{"formula": "tetragonal Ba4AsTe2Br", "sg": "I4/mmm", "xc": "WC", "V/N [Å^3/atom]": 39.9}
{"formula": "orthorhombic CI2Se4", "sg": "Pna21", "xc": "PET-OMat-S+D3(BJ) (machine-learned potential)", "remark": "doubtful: it relaxed to a cell whose proportions differ from the given one's by over 8%", "E_f [eV/atom]": 0.13}
{"formula": "MoWO6", "sg": "P4mm", "xc": "vdW-DF", "lowest ω_opt(Γ) (< 0 if imaginary) [cm^-1]": -154.9}
{"formula": "orthorhombic YScInN3", "sg": "Imm2", "case": "under uniaxial strain of +1.5% in the [001] direction", "xc": "DFT-LDA", "computed Eg^dir [eV]": 1.303}
{"formula": "monoclinic ordered LiSrAs0.75P0.25", "sg": "Pm", "case": "at 3 gigapascals", "xc": "BEEF-vdW", "electron effective mass [mₑ]": 0.52}
{"formula": "trigonal V3NbAl2N2", "sg": "P3m1", "case": "+3% (11-20) biaxial strain", "xc": "DFT (PBEsol)", "electronic DOS in a window of about ±0.2 eV centered on the Fermi energy [states/eV per atom]": 0.653, "E_strained − E_unstrained [meV per atom]": 25.84, "mean in-plane stress σ∥ (positive = tensile) [GPa]": 10.91}
{"formula": "InAl3N3Sb", "sg": "Cm", "xc": "r2SCAN meta-GGA", "electronic DOS in a window of about ±0.2 eV centered on the Fermi energy [states/eV per atom]": 0.191}
{"formula": "monoclinic Mn2NbVO8", "sg": "P2/m", "xc": "AM05", "electronic DOS in a window of about ±0.4 eV centered on the Fermi energy [states/eV per atom]": 0.495, "spin polarisation in the vicinity of the Fermi level [%]": -24.91, "maximum atom-resolved spin moment [μB]": 2.630}